Calculated properties

Calculations on an extra Ru atom in amorphous Si2N2O (charge +1, Fermi level at mid-gap, mean over cells' lowest sites) with PBEsol on r2SCAN geometries (remark: not checked against measurements; a learned potential made the glass; the guest binds to a flaw of the glass in some cells; the glass settled further in some cells) yield an E_sol vs. bulk Ru of 3.67 eV and an incorporation energy relative to an isolated Ru atom of -4.10 eV.